DFT results

PbSn4S5 (R-3m) | PET-OMat-S (machine-learned potential) | volume: 25 Å³ per atom
W5Cu (Cmmm) | HSE06 | density of states within about 0.4 eV of the Fermi level: 0.555 states/eV per atom
NaAg4Cl5 (I4/mmm), -0.75% uniaxial strain along [001] | r2SCAN+D4 | volume: 21 Å³ per atom
AgTl4AlSe8 (P-42m) | SevenNet-l3i5 (machine-learned potential) | elastic constant C44: 9.52 GPa | Poisson's ratio (Hill average): 0.336 | longitudinal speed of sound in a polycrystal: 2.208 km/s | transverse speed of sound in a polycrystal: 1.097 km/s | elastic Debye temperature: 116.4 K
Mg2TaIn (P4/mmm), on the lattice of Mg2HfIn | r2SCAN | resistivity at 300 K: 15 μΩ cm
Zr2N2O (I4/mmm) | SevenNet-0+D3(BJ) (machine-learned potential) | lowest optical phonon at the zone centre (negative if imaginary): 126.1 cm⁻¹
Ba2SrO3 (Immm) | r2SCAN+D4 (remark: doubtful) | hole mass (harmonic mean over directions): 0.966 m_e
Hf2ZnN (P63/mmc), at 1.5 GPa | HSE06 | density of states within about 0.2 eV of the Fermi level: 0.266 states/eV per atom